AM05 run on K2ReI4Cl2 (space group I4/mmm, tetragonal) (remark: doubtful: it includes the strain energy of another functional's geometry) finished: ΔE_mix vs. Fm-3m K2ReI6 and Fm-3m K2ReCl6 = 9.827 meV per atom